Calculated properties

Calculations on a free-standing 2D crystal of niobium disulfide (NbS2) (+2% uniaxial strain in its plane, at right angles to a shortest lattice vector) with WC yield a lowest Γ-point phonon frequency excluding acoustic modes (imaginary reported as negative) of 208.4 cm-1.
Calculations on tetragonal Hf6Ga2C (space group P4/mmm) (on the lattice of Ti6Ga2C) with r2SCAN meta-GGA yield an avg. NN distance rNN of 2.418 angstrom and a mean first-shell distance at the Hf site of 2.703 angstrom.